DFT results

crystal  space group  system  theory  remark  result
ordered GaTe0.5Se0.5  P63mc  freestanding sheet, number of layers: 2  HSE06@PBE  doubtful  IP 5.85 eV
ZrAs2  Pnma  (001) face, 9.1 Å thick film  DFT (PBE)  -  surface energy σ 1.17 J/m²
In2Al5As7  I-4m2  -  DFT-LDA  -  computed widest gap in the density of states around EF 0.985 eV; computed HOMO-LUMO gap 0.985 eV
ordered SnS1.5Te0.5  P3m1  V_S^0 center (site 1 of 3), 24-atom supercell  PBE+D3(BJ)  -  near-Fermi-level density of states (DOS, window half-width ≈ 0.4 eV) 0.288 states/eV per atom
HgYCsS3  Cmcm  -  DFT (PBEsol)  -  volume 27.7 Å³/atom
AlSnN2Br  -  (100) film, about 7 Å thick (on the ordered crystal's own axes), with Cl for the outermost Br  DFT (PBEsol)  -  mean NN distance 1.985 Å; thickness excluding van der Waals radii 5.963 Å; nearest-neighbour separation between a substitutional atom and the host film 2.388 Å
GaAl3N4  Cm  (010) surface, 7.8 Å film  DFT (PBE)  -  electron affinity 3.22 eV
HfZrS4  C2/m  -  PET-OMat-S+D3(BJ) (machine-learned potential)  -  volume 21.7 Å³/atom